DFT results

LAK on r2SCAN geometries predicts that a Ga atom (bonded to 5 O; 2.14 Å from the defect) at an O vacancy (charge +2; the missing O was bonded to 3 Ga; nearest metals Ga at 1.7 Å, Ga at 2.1 Å, Ga at 2.7 Å, Ga at 2.7 Å and In at 3.3 Å) in amorphous InGaZnO$_4$ generated with a cooling rate of 3 K/ps (remark: such values missed their lab check; a learned potential made the glass; includes a lasting rearrangement of the glass) has a ⁷¹Ga C_Q of -22.7 MHz.